Task: estimate the r²SCAN ΔSCF on r²SCAN+rVV10 geometries result for a surface Ge atom (bonded to Cl and 3 Ge; 2.0 Å below the surface's top heavy atom; one of 8 alike) of Ge(100)-(2×1), with one Cl on each dimer atom (remark: a 3p hole stands in for the 3d one).
Answer: EB(Ge 3d5/2) (E_vac = 0, calibrated to one experimental line) 35.76 eV, germanium 3d5/2 core-electron binding energy shift (ΔCEBE) from the same level in the substrate 0.52 eV, ΔBE_initial(Ge 3d5/2) vs. substrate peak 0.31 eV and core-hole screening contribution to the Ge 3d5/2 BE shift relative to the substrate signal 0.21 eV